Calculated properties

Compound & System & Functional & Remark & Activation barrier relative to the adsorbed state [eV] & TS energy relative to separated reactants [eV] \\
\hline
methyl-functionalized amorphous SiO₂ (model of SiOCH) with 2.8 Si-CH₃/nm² and 1.4 OH/nm² & reaction BuPO3H2 → O2P(OH)Bu* + H* (by O-H scission, opening one of the surface's Si-O bonds; BuPO3H2 = butylphosphonic acid), 1.45 nm² cell & rev-vdW-DF2//r2SCAN+rVV10 & r2SCAN+rVV10 missed its lab check on barriers; a lower path may exist; one patch of a glass that a learned potential made; the slab may have a lower form & 1.55 & 0.36 \\
Si(100)-(2×1), with one Cl on each dimer atom & reaction GeH4 → GeH3* + H* (opening one of the surface's Si-Si bonds), 1.18 nm² cell & r2SCAN+rVV10 & this method missed its lab check on barriers; an approximate top, which may be no true saddle & 2.13 & 1.99 \\